{"formula": "adsorbate-free amorphous HfO2", "case": "reaction [C6H5N]H* + Hf(NMe2)4 → [C6H5N]Hf(NMe2)3* + HNMe2 (Hf(NMe2)4 = tetrakis(dimethylamido)hafnium) at a full inhibitor layer of aniline (bound by aniline → C6H6N* + H*; 1.7 per nm²), less one molecule per cell,, 1.19 nm² periodic slab, gas held at 10 Pa", "xc": "transition-state theory on HSE06-D3(BJ)//r²SCAN+rVV10", "remark": "not checked against measurements; one patch of a glass that a learned potential made; the reference layer relaxed to a lower form; with estimated vibrations", "log10(k/s⁻¹) from the adsorbed state at 250 °C": -0.1}
{"formula": "non-crystalline SiO2 with 4.1 surface OH groups per square nanometer", "case": "reaction O-[C3H9Si]* + Al(iBu)3 → O-Al(iBu)2* + [C3H9Si]iBu (Al(iBu)3 = triisobutylaluminium) at a full inhibitor layer of (dimethylamino)trimethylsilane (bound by SiMe3(NMe2) + H* → SiC3H9* + C2H7N; 2.8 per nm²), 1.45 nm² periodic slab, gas held at 10 Pa", "xc": "transition-state theory on rev-vdW-DF2//r²SCAN+rVV10", "remark": "not checked against measurements; from a constrained structure, not a true saddle; one patch of a glass that a learned potential made; the slab has a lower form; with estimated vibrations", "log10(k/s⁻¹) from the adsorbed state at 250 °C": -10.7}
{"formula": "clean Cu(111) surface", "case": "reaction Ru(tmm)(CO)3 → Ru(tmm)(CO)2* + CO* (Ru(tmm)(CO)3 = tricarbonyl(trimethylenemethane)ruthenium) at a full inhibitor layer of 1,3-dimethylimidazol-2-ylidene (bound by IMe → C5H7N2* + ½ H2; 3.4 per nm²), less one molecule per cell,, 1.48 nm² periodic slab, gas held at 10 Pa", "xc": "transition-state theory on rev-vdW-DF2//r²SCAN+rVV10", "remark": "not checked against measurements; the inhibitors move aside, over an unknown barrier; with estimated vibrations", "log10(k/s⁻¹) from the adsorbed state at 250 °C": 0.5, "log10 of the backward rate constant (s⁻¹) at 250 °C": 6.3, "log10 of the gross forward rate per site in s⁻¹ at 250 °C, not corrected for the reverse reaction": -9.9}
{"formula": "W(110) surface covered by half a monolayer of oxygen on triply coordinated sites in a (2×1) pattern", "case": "reaction Hf(NMe2)4 → Hf(NMe2)3* + NMe2* (Hf(NMe2)4 = tetrakis(dimethylamido)hafnium) at a full inhibitor layer of aniline (bound by aniline → C6H6N* + ½ H2; 3.5 per nm²), less one molecule per cell,, 1.70 nm² periodic slab, gas held at 10 Pa", "xc": "transition-state theory on rev-vdW-DF2//r²SCAN+rVV10", "remark": "not checked against measurements; from a constrained structure, not a true saddle; with estimated vibrations", "log10(k/s⁻¹) from the adsorbed state at 250 °C": -4.0}
{"formula": "clean Ru(0001) surface", "case": "reaction Ru(tmm)(CO)3 → C7H5O3Ru* + H* (by C-H scission; Ru(tmm)(CO)3 = tricarbonyl(trimethylenemethane)ruthenium) at a full inhibitor layer of 1-hexene (bound by BuCHCH2 → C6H11* + ½ H2; 4.4 per nm²), 1.57 nm² periodic slab, gas held at 10 Pa", "xc": "transition-state theory on r²SCAN+rVV10", "remark": "not checked against measurements; an unconfirmed saddle; the inhibitors move aside, over an unknown barrier; with estimated vibrations", "log10(k/s⁻¹) from the adsorbed state at 250 °C": -6.8}